BaCu8P4 (I4/m), r2SCAN structure
functional: PBEsol + Boltzmann transport with a constant relaxation time
remark: the same calculation in r2SCAN missed its lab check on Hall coefficients for a constant mean free path; so anisotropic that a polycrystal's value can lie far from the mean
weak-field ordinary Hall coefficient at 295 K with the magnetic field along the a axis: 3.19 ×10⁻¹⁰ m³/C
ordinary Hall resistivity per unit field ρ<sub>H</sub>/B at 295 K for weak B along c (negative for electron-like conduction): 7.44 ×10⁻¹⁰ m³/C
direction-averaged ordinary low-field Hall coefficient R<sub>H</sub> at 295 K (negative for electrons): 4.61 ×10⁻¹⁰ m³/C

Li<sub>2</sub>RhIn (No. 216), r2SCAN-relaxed structure
functional: r2SCAN + Boltzmann transport with a constant mean free path
remark: this method missed its lab check; the mean Hall coefficient's sign depends on the scattering that is assumed; the bands' parts of the mean Hall coefficient nearly cancel, so unequal scattering could change even its sign
295 K ordinary Hall coeff. (low field, − for electrons, + for holes): -0.366 ×10⁻¹⁰ m³/C

Laves phase KBi<sub>2</sub>, r2SCAN-relaxed structure
functional: LAK + Boltzmann transport with a constant relaxation time
remark: the same calculation in r2SCAN missed its lab check on Hall coefficients for a constant mean free path; without dispersion, so weakly bound layers or chains may lie too far apart
295 K ordinary Hall coeff. (low field, − for electrons, + for holes): -0.826 ×10⁻¹⁰ m³/C

Nb<sub>5</sub>Se<sub>4</sub> (No. 87), r2SCAN-relaxed structure
functional: PBEsol + Boltzmann transport with a constant mean free path
remark: the same calculation in r2SCAN missed its lab check
weak-field ordinary Hall coefficient at 295 K with the magnetic field along the a axis: -0.939 ×10⁻¹⁰ m³/C
ordinary Hall resistivity per unit field ρ<sub>H</sub>/B at 295 K for weak B along c (negative for electron-like conduction): -5.39 ×10⁻¹⁰ m³/C
direction-averaged ordinary low-field Hall coefficient R<sub>H</sub> at 295 K (negative for electrons): -2.42 ×10⁻¹⁰ m³/C

shandite-type Ni3Sn2S2 (R-3m), r2SCAN structure
functional: LAK + Boltzmann transport with a constant mean free path
remark: the same calculation in r2SCAN missed its lab check
weak-field ordinary Hall coefficient at 295 K with the magnetic field along the a axis: -1.27 ×10⁻¹⁰ m³/C
ordinary Hall resistivity per unit field ρ<sub>H</sub>/B at 295 K for weak B along c (negative for electron-like conduction): -3.56 ×10⁻¹⁰ m³/C
direction-averaged ordinary low-field Hall coefficient R<sub>H</sub> at 295 K (negative for electrons): -2.03 ×10⁻¹⁰ m³/C

Pb<sub>2</sub>Bi<sub>2</sub>Te<sub>5</sub> (No. 164), r2SCAN-relaxed structure
functional: r2SCAN + Boltzmann transport with a constant mean free path
remark: this method missed its lab check; without dispersion, so weakly bound layers or chains may lie too far apart; its Fermi surface is small, so slight doping could change this greatly; it has a gap, or nearly one, in some functional, so may be no metal; the bands' parts of the mean Hall coefficient nearly cancel, so unequal scattering could change even its sign; so anisotropic that a polycrystal's value can lie far from the mean
weak-field ordinary Hall coefficient at 295 K with the magnetic field along the a axis: 183 ×10⁻¹⁰ m³/C
ordinary Hall resistivity per unit field ρ<sub>H</sub>/B at 295 K for weak B along c (negative for electron-like conduction): 182 ×10⁻¹⁰ m³/C
direction-averaged ordinary low-field Hall coefficient R<sub>H</sub> at 295 K (negative for electrons): 183 ×10⁻¹⁰ m³/C

HfNi<sub>4</sub>As<sub>2</sub> (No. 136), r2SCAN-relaxed structure
functional: LAK + Boltzmann transport with a constant relaxation time
remark: the same calculation in r2SCAN missed its lab check on Hall coefficients for a constant mean free path
weak-field ordinary Hall coefficient at 295 K with the magnetic field along the a axis: 1.08 ×10⁻¹⁰ m³/C
ordinary Hall resistivity per unit field ρ<sub>H</sub>/B at 295 K for weak B along c (negative for electron-like conduction): 2.80 ×10⁻¹⁰ m³/C
direction-averaged ordinary low-field Hall coefficient R<sub>H</sub> at 295 K (negative for electrons): 1.66 ×10⁻¹⁰ m³/C

PbTaSe<sub>2</sub> (No. 187), r2SCAN-relaxed structure
functional: r2SCAN + SOC + Boltzmann transport with a constant mean free path
remark: the same calculation in r2SCAN missed its lab check; the lattice has imaginary phonons at 295 K in one or more functionals; a component's sign depends on the scattering that is assumed; so anisotropic that a polycrystal's value can lie far from the mean
weak-field ordinary Hall coefficient at 295 K with the magnetic field along the a axis: 6.51 ×10⁻¹⁰ m³/C
ordinary Hall resistivity per unit field ρ<sub>H</sub>/B at 295 K for weak B along c (negative for electron-like conduction): 2.00 ×10⁻¹⁰ m³/C
direction-averaged ordinary low-field Hall coefficient R<sub>H</sub> at 295 K (negative for electrons): 5.01 ×10⁻¹⁰ m³/C

ZrTiAs (No. 139), r2SCAN-relaxed structure
functional: r2SCAN + SOC + Boltzmann transport with a constant mean free path
remark: the same calculation in r2SCAN missed its lab check; so anisotropic that a polycrystal's value can lie far from the mean
weak-field ordinary Hall coefficient at 295 K with the magnetic field along the a axis: 11.3 ×10⁻¹⁰ m³/C
ordinary Hall resistivity per unit field ρ<sub>H</sub>/B at 295 K for weak B along c (negative for electron-like conduction): 3.19 ×10⁻¹⁰ m³/C
direction-averaged ordinary low-field Hall coefficient R<sub>H</sub> at 295 K (negative for electrons): 8.60 ×10⁻¹⁰ m³/C

ScPtP (No. 62), DFT-r2SCAN optimised structure, b<sub>0</sub> < a<sub>0</sub> < c<sub>0</sub>
functional: LAK + Boltzmann transport with a constant mean free path
remark: the same calculation in r2SCAN missed its lab check; its Fermi surface is small, so slight doping could change this greatly
weak-field ordinary Hall coefficient at 295 K with the magnetic field along the a axis: 59.4 ×10⁻¹⁰ m³/C
ordinary Hall coefficient for B ∥ b and ω<sub>cτ</sub> ≪ 1 at 295 K (R<sub>H</sub> < 0 for electrons): 38.8 ×10⁻¹⁰ m³/C
ordinary Hall resistivity per unit field ρ<sub>H</sub>/B at 295 K for weak B along c (negative for electron-like conduction): -40.3 ×10⁻¹⁰ m³/C
direction-averaged ordinary low-field Hall coefficient R<sub>H</sub> at 295 K (negative for electrons): 19.3 ×10⁻¹⁰ m³/C

LaPtAl (No. 62), DFT-r2SCAN optimised structure, b<sub>0</sub> < a<sub>0</sub> < c<sub>0</sub>
functional: HSE06 + Boltzmann transport with a constant relaxation time
remark: the same calculation in r2SCAN missed its lab check on Hall coefficients for a constant mean free path; the mean Hall coefficient's sign depends on the scattering that is assumed
weak-field ordinary Hall coefficient at 295 K with the magnetic field along the a axis: 11.5 ×10⁻¹⁰ m³/C
ordinary Hall coefficient for B ∥ b and ω<sub>cτ</sub> ≪ 1 at 295 K (R<sub>H</sub> < 0 for electrons): -13.1 ×10⁻¹⁰ m³/C
ordinary Hall resistivity per unit field ρ<sub>H</sub>/B at 295 K for weak B along c (negative for electron-like conduction): 8.06 ×10⁻¹⁰ m³/C
direction-averaged ordinary low-field Hall coefficient R<sub>H</sub> at 295 K (negative for electrons): 2.15 ×10⁻¹⁰ m³/C

NiBi2 (C2/m), r2SCAN structure, axes b < c < a
functional: r2SCAN + Boltzmann transport with a constant relaxation time
remark: this method missed its lab check on Hall coefficients for a constant mean free path; the mean Hall coefficient's sign depends on the scattering that is assumed
direction-averaged ordinary low-field Hall coefficient R<sub>H</sub> at 295 K (negative for electrons): 0.083 ×10⁻¹⁰ m³/C

Pt<sub>2</sub>Si (No. 139)
functional: RPBE + Boltzmann transport with electron-phonon scattering
remark: the same calculation in r2SCAN missed its lab check on Hall coefficients for a constant mean free path; so anisotropic that a polycrystal's value can lie far from the mean
weak-field ordinary Hall coefficient at 295 K with the magnetic field along the a axis: -1.12 ×10⁻¹⁰ m³/C
ordinary Hall resistivity per unit field ρ<sub>H</sub>/B at 295 K for weak B along c (negative for electron-like conduction): 0.786 ×10⁻¹⁰ m³/C
direction-averaged ordinary low-field Hall coefficient R<sub>H</sub> at 295 K (negative for electrons): -0.483 ×10⁻¹⁰ m³/C
lattice-scattering-limited Hall mobility at 295 K based on averages over directions: 10 cm2/V·s

Al<sub>6</sub>Re (No. 63), DFT-r2SCAN optimised structure, b<sub>0</sub> < a<sub>0</sub> < c<sub>0</sub>
functional: r2SCAN + SOC + Boltzmann transport with a constant mean free path
remark: the same calculation in r2SCAN missed its lab check; the mean Hall coefficient's sign depends on the scattering that is assumed; so anisotropic that a polycrystal's value can lie far from the mean
weak-field ordinary Hall coefficient at 295 K with the magnetic field along the a axis: 0.649 ×10⁻¹⁰ m³/C
ordinary Hall coefficient for B ∥ b and ω<sub>cτ</sub> ≪ 1 at 295 K (R<sub>H</sub> < 0 for electrons): -1.50 ×10⁻¹⁰ m³/C
ordinary Hall resistivity per unit field ρ<sub>H</sub>/B at 295 K for weak B along c (negative for electron-like conduction): 1.18 ×10⁻¹⁰ m³/C
direction-averaged ordinary low-field Hall coefficient R<sub>H</sub> at 295 K (negative for electrons): 0.108 ×10⁻¹⁰ m³/C

Hf<sub>5</sub>Ir<sub>3</sub> (No. 193), r2SCAN-relaxed structure
functional: LAK + Boltzmann transport with a constant relaxation time
remark: the same calculation in r2SCAN missed its lab check on Hall coefficients for a constant mean free path; so anisotropic that a polycrystal's value can lie far from the mean
weak-field ordinary Hall coefficient at 295 K with the magnetic field along the a axis: -3.34 ×10⁻¹⁰ m³/C
ordinary Hall resistivity per unit field ρ<sub>H</sub>/B at 295 K for weak B along c (negative for electron-like conduction): -24.7 ×10⁻¹⁰ m³/C
direction-averaged ordinary low-field Hall coefficient R<sub>H</sub> at 295 K (negative for electrons): -10.5 ×10⁻¹⁰ m³/C

TaSe<sub>3</sub> (No. 11), DFT-r2SCAN optimised structure, b<sub>0</sub> < a<sub>0</sub> < c<sub>0</sub>
functional: r2SCAN + SOC + Boltzmann transport with a constant relaxation time
remark: the same calculation in r2SCAN missed its lab check on Hall coefficients for a constant mean free path; without dispersion, so weakly bound layers or chains may lie too far apart; its Fermi surface is small, so slight doping could change this greatly; the mean Hall coefficient's sign depends on the scattering that is assumed; so anisotropic that a polycrystal's value can lie far from the mean
direction-averaged ordinary low-field Hall coefficient R<sub>H</sub> at 295 K (negative for electrons): -41.4 ×10⁻¹⁰ m³/C

ScAuSi (P-6m2)
functional: r2SCAN + Boltzmann transport with electron-phonon scattering
remark: this method missed its lab check on Hall coefficients for a constant mean free path
weak-field ordinary Hall coefficient at 295 K with the magnetic field along the a axis: 201 ×10⁻¹⁰ m³/C
ordinary Hall resistivity per unit field ρ<sub>H</sub>/B at 295 K for weak B along c (negative for electron-like conduction): 233 ×10⁻¹⁰ m³/C
direction-averaged ordinary low-field Hall coefficient R<sub>H</sub> at 295 K (negative for electrons): 212 ×10⁻¹⁰ m³/C
lattice-scattering-limited Hall mobility at 295 K based on averages over directions: 390 cm2/V·s

Pt2In3 (P-3m1), r2SCAN structure
functional: r2SCAN + Boltzmann transport with a constant relaxation time
remark: this method missed its lab check on Hall coefficients for a constant mean free path
weak-field ordinary Hall coefficient at 295 K with the magnetic field along the a axis: 4.99 ×10⁻¹⁰ m³/C
ordinary Hall resistivity per unit field ρ<sub>H</sub>/B at 295 K for weak B along c (negative for electron-like conduction): 5.34 ×10⁻¹⁰ m³/C
direction-averaged ordinary low-field Hall coefficient R<sub>H</sub> at 295 K (negative for electrons): 5.10 ×10⁻¹⁰ m³/C

Pd<sub>2</sub>As (No. 36), r2SCAN-relaxed structure, a < c < b
functional: r2SCAN + Boltzmann transport with a constant relaxation time
remark: this method missed its lab check on Hall coefficients for a constant mean free path
weak-field ordinary Hall coefficient at 295 K with the magnetic field along the a axis: -12.1 ×10⁻¹⁰ m³/C
ordinary Hall coefficient for B ∥ b and ω<sub>cτ</sub> ≪ 1 at 295 K (R<sub>H</sub> < 0 for electrons): 1.41 ×10⁻¹⁰ m³/C
ordinary Hall resistivity per unit field ρ<sub>H</sub>/B at 295 K for weak B along c (negative for electron-like conduction): 1.79 ×10⁻¹⁰ m³/C
direction-averaged ordinary low-field Hall coefficient R<sub>H</sub> at 295 K (negative for electrons): -2.96 ×10⁻¹⁰ m³/C

Li<sub>2</sub>La<sub>2</sub>Si<sub>3</sub> (No. 63), r2SCAN-relaxed structure, a < c < b
functional: r2SCAN + Boltzmann transport with a constant mean free path
remark: this method missed its lab check; the mean Hall coefficient's sign depends on the scattering that is assumed; the bands' parts of the mean Hall coefficient nearly cancel, so unequal scattering could change even its sign; so anisotropic that a polycrystal's value can lie far from the mean
weak-field ordinary Hall coefficient at 295 K with the magnetic field along the a axis: -42.0 ×10⁻¹⁰ m³/C
ordinary Hall coefficient for B ∥ b and ω<sub>cτ</sub> ≪ 1 at 295 K (R<sub>H</sub> < 0 for electrons): 7.85 ×10⁻¹⁰ m³/C
ordinary Hall resistivity per unit field ρ<sub>H</sub>/B at 295 K for weak B along c (negative for electron-like conduction): 9.22 ×10⁻¹⁰ m³/C
direction-averaged ordinary low-field Hall coefficient R<sub>H</sub> at 295 K (negative for electrons): -8.32 ×10⁻¹⁰ m³/C

BaZnPb (No. 194), r2SCAN-relaxed structure
functional: r2SCAN + SOC + Boltzmann transport with a constant relaxation time
remark: the same calculation in r2SCAN missed its lab check on Hall coefficients for a constant mean free path; a component's sign depends on the scattering that is assumed; so anisotropic that a polycrystal's value can lie far from the mean
weak-field ordinary Hall coefficient at 295 K with the magnetic field along the a axis: 12.0 ×10⁻¹⁰ m³/C
ordinary Hall resistivity per unit field ρ<sub>H</sub>/B at 295 K for weak B along c (negative for electron-like conduction): -168 ×10⁻¹⁰ m³/C
direction-averaged ordinary low-field Hall coefficient R<sub>H</sub> at 295 K (negative for electrons): -48.1 ×10⁻¹⁰ m³/C

YNi<sub>4</sub>P<sub>2</sub> (No. 136), r2SCAN-relaxed structure
functional: r2SCAN + Boltzmann transport with a constant relaxation time
remark: this method missed its lab check on Hall coefficients for a constant mean free path
weak-field ordinary Hall coefficient at 295 K with the magnetic field along the a axis: 3.35 ×10⁻¹⁰ m³/C
ordinary Hall resistivity per unit field ρ<sub>H</sub>/B at 295 K for weak B along c (negative for electron-like conduction): 8.83 ×10⁻¹⁰ m³/C
direction-averaged ordinary low-field Hall coefficient R<sub>H</sub> at 295 K (negative for electrons): 5.17 ×10⁻¹⁰ m³/C

MgPt<sub>5</sub>As (No. 123), r2SCAN-relaxed structure
functional: PBEsol + Boltzmann transport with a constant mean free path
remark: the same calculation in r2SCAN missed its lab check
weak-field ordinary Hall coefficient at 295 K with the magnetic field along the a axis: 5.64 ×10⁻¹⁰ m³/C
ordinary Hall resistivity per unit field ρ<sub>H</sub>/B at 295 K for weak B along c (negative for electron-like conduction): 2.32 ×10⁻¹⁰ m³/C
direction-averaged ordinary low-field Hall coefficient R<sub>H</sub> at 295 K (negative for electrons): 4.53 ×10⁻¹⁰ m³/C

Zr<sub>5</sub>Pd<sub>9</sub>P<sub>7</sub> (No. 38), r2SCAN-relaxed structure, a < c < b
functional: LAK + Boltzmann transport with a constant relaxation time
remark: the same calculation in r2SCAN missed its lab check on Hall coefficients for a constant mean free path; a component's sign depends on the scattering that is assumed
weak-field ordinary Hall coefficient at 295 K with the magnetic field along the a axis: -1.11 ×10⁻¹⁰ m³/C
ordinary Hall coefficient for B ∥ b and ω<sub>cτ</sub> ≪ 1 at 295 K (R<sub>H</sub> < 0 for electrons): -4.44 ×10⁻¹⁰ m³/C
ordinary Hall resistivity per unit field ρ<sub>H</sub>/B at 295 K for weak B along c (negative for electron-like conduction): 51.9 ×10⁻¹⁰ m³/C
direction-averaged ordinary low-field Hall coefficient R<sub>H</sub> at 295 K (negative for electrons): 15.4 ×10⁻¹⁰ m³/C